Mo_4 on unpassivated Si(100) p(2×2) (buckled-dimer reconstruction), lowest-energy structure found, unreacted with the surface / r2SCAN+rVV10 (remark: this method missed its lab check; an atom lies within the surface; a much lower form may have been missed; rests on an intact structure that is metastable against reacting with the surface; the flat form isn't level) / energy per atom relative to the bulk metal 1.25 eV / binding energy per atom against free atoms (positive if bound) 4.73 eV / energy to split into adsorbed clusters of 2 and 2 atoms 0.70 eV